Computed values

PBEsol predicts that Au3Pd (space group Pm-3m) (on the lattice of Au3Cu) has an average nearest-neighbor distance of 2.826 Å and an average distance from the Pd site to its 12 nearest neighbors of 2.826 Å.

In experiments on BaSi2 (high-pressure form, EuGe2 type, P-3m1), a = 4.047, c = 5.33 Å (X-ray diffraction) and the density is 4.26 g/cm³. PBEsol predicts that EuGe2-type BaSi2 (pressurized to 4 GPa) has a lattice parameter along the a axis of 3.989 Å, a c-axis lattice parameter of 5.038 Å, a density of 4.629 g cm⁻³, an average nearest-neighbor distance of 2.649 Å, a minimum first-shell distance around Ba of 3.226 Å and a first-shell Ba bond distance (max.) of 3.226 Å.

LDA gives orthorhombic VSiCSn (space group Pmm2) (remark: not the ground state; doubtful) an average DOS within approximately ±0.2 eV of the Fermi level of 0.803 states/eV per atom and a mean magnitude of the group velocity on the Fermi surface of 2.259 10⁵ m/s.

PBE predicts that orthorhombic HfSnO4 (space group Cmmm) (-1% uniaxial strain parallel to [010]) has a calculated direct band gap of 2.177 eV.